methyl-terminated amorphous SiO2 with residual OH (2.8 Si-CH3 and 1.4 OH per nm²), a model of SiOCH, (ethylcyclopentadienyl)(pyrrolyl)ruthenium adsorbed on a full inhibitor layer of bis(dimethylamino)dimethylsilane (bound by SiMe2(NMe2)2 + H* → SiC4H12N* + C2H7N; 0.7 per nm²), supercell area of 1.45 nm² by optB88-vdW//r2SCAN+rVV10 (remark: not checked against measurements; one patch of a glass that a learned potential made; the slab may have a lower form) → molecular adsorption energy (negative if bound) -0.93 eV